C on O's site near the interface of amorphous Al2O3 on β-Ga2O3(-201), 3.4 Å into β-Ga<sub>2</sub>O<sub>3</sub> from interface 1
functional: HSE06
remark: one site in one model; this method missed its lab check
(+2/+1) charge transition level above the VBM of β-Ga<sub>2</sub>O<sub>3</sub>: 2.92 eV
(+1/-1) charge transition level above the VBM of β-Ga<sub>2</sub>O<sub>3</sub>: 3.03 eV
(-1/-2) charge transition level above the VBM of β-Ga<sub>2</sub>O<sub>3</sub>: 3.97 eV